Simulation summary

At the BEEF-vdW level, Sb substituting for Ru in hcp Ru (P63/mmc) (1 in 36) shows a D(E) averaged from about 0.4 eV below to about 0.4 eV above EF of 0.884 states/eV per atom.